DFT results

According to r²SCAN+rVV10, Ni8Sb(0 0 1) surface in I4/mmm (3.6 Å film) (remark: doubtful: it includes the strain energy of another functional's geometry) has a surface energy of 2.27 J/m².

According to r2SCAN meta-GGA, neutral antisite Pd on the Bi sublattice (Pd_Bi) in Ca2Pd3Bi in R-3m (24-atom cell) has a mean outward shift of the defect site's first shell of neighbours of -0.058 Å and a largest shift of a host atom of 0.147 Å.

At the HISS level, the (110) surface of Au5Cu in P4/mmm (8.1 Å film) shows a theoretical band gap of 0.00 eV.

According to r2SCAN meta-GGA, a substitutional Ru impurity at the Co site (Ru_Co) in CoAg in R-3m (1 in 16) has a density of states within about 0.4 eV of the Fermi level of 0.592 states/eV per atom, a spin polarisation near the Fermi level of -56.23 %, a net spin moment of the cell of 28.99 μB and a largest spin moment on one atom of 2.034 μB.

According to HLE16, a substitutional Cl impurity at the S site (Cl_S) (site 1 of 3) in Zn8S3Se4Te in Pm (1 in 6) has a theoretical widest gap near the Fermi level of 2.047 eV and a theoretical gap between filled and empty levels of 0.000 eV.

At the DFT (PBEsol) level, the (10-10) surface of CaPd2NiGa4 in R-3m (4.8 Å film) shows a mean distance to the nearest neighbour of 2.518 Å, a distance between the film's outermost nuclei of 4.186 Å and a shortest distance between two atoms of 2.354 Å.

According to r2SCAN meta-GGA, the (11-20) surface of IrCo in P-6m2 (6.6 Å film) has a work function of 4.58 eV.

According to MACE-MPA-0 (machine-learned potential), MgHf2Ir3 in P4/mmm (remark: doubtful: it relaxed to a cell whose proportions differ from the given one's by over 8%) has a lowest optical phonon at the zone centre (negative if imaginary) of 63.58 cm⁻¹.